1. orthorhombic Ga₂GeTe in No. 31: r²SCAN energy per atom referenced to the I4̄2d atomic arrangement 41.08 meV per atom
2. TaNb10 in C2/m, +1% biaxial strain in the (001) plane: PBEsol density of states N(E) averaged over approximately EF ± 0.4 eV 1.382 states/eV per atom, strain energy per atom 1.721 meV per atom, average in-plane stress (tensile positive) 1.860 GPa
3. cubic PbZrO3 in Pm-3m: r2SCAN+rVV10 conduction-band effective mass 0.28 m₀
4. tetragonal CuAg₃Co₃Rh in No. 115: LAK density of states N(E) averaged over approximately EF ± 0.2 eV 0.680 states/eV per atom, electron spin polarization in an energy window around EF -67.21 %, maximum spin magnetic moment on a single atom 2.114 μB
5. orthorhombic silver dicyanamide (AgC₂N₃) in No. 63: DD-r2SCANH calculated minimum vertical band gap 5.507 eV
6. rhombohedral NiSbSn in No. 166: PET-OMat-S (machine-learned potential) average volume per atom 21 Å³/atom
7. tetragonal Cu₂Rh₅Mn in No. 139: PBEsol a 3.765 Å, c-axis length 14.44 Å, crystallographic density Dx 11.30 g/cm^3, ⟨dNN⟩ 2.606 Å
8. tetragonal SnCu in No. 139: r²SCAN crystallographic density Dx 7.877 g/cm^3, ⟨dNN⟩ 2.664 Å, a 3.141 Å, c-axis length 15.58 Å, average distance from the Sn site to its 8 nearest neighbors 2.944 Å
9. β-bismuth niobate, biaxially strained by -0.5% in the (010) plane: r²SCAN (remark: doubtful) orientationally averaged effective hole mass (harmonic average) 1.284 m₀
10. hexagonal ordered In₀.₅Al₀.₅Sb in No. 186, cell parameters taken from GaAlSb₂: LDA density of states N(E) averaged over approximately EF ± 0.2 eV 0.366 states/eV per atom
11. trigonal Sn₃Ir₂La₉ in No. 164: mBEEF (remark: doubtful: it includes the strain energy of another functional's geometry) formation enthalpy -0.6 eV/atom
12. monoclinic IrZrSr₂O₆ in No. 12, under 6 GPa pressure: PBEsol density of states N(E) averaged over approximately EF ± 0.2 eV 0.494 states/eV per atom, electron spin polarization in an energy window around EF -22.86 %, maximum spin magnetic moment on a single atom 0.313 μB
13. Al5GaN5As in P1, -1.2% biaxial strain in the (001) plane: HSE06 calculated minimum vertical band gap 2.092 eV, orientationally averaged effective hole mass (harmonic average) 0.738 m₀, strain energy per atom 3.344 meV per atom, average in-plane stress (tensile positive) -3.721 GPa
14. Zr6CuSn in Pm-3: r²SCAN density of states N(E) averaged over approximately EF ± 0.2 eV 0.683 states/eV per atom
15. monoclinic ScBr₂I in No. 12, biaxially strained by -1.2% in the (001) plane: LDA (remark: doubtful) orientationally averaged effective hole mass (harmonic average) 0.770 m₀
16. antiperovskite AlYb₃C, cell parameters taken from Yb₃InC: r²SCAN (remark: doubtful: two programs disagree under PBEsol) density of states N(E) averaged over approximately EF ± 0.2 eV 1.469 states/eV per atom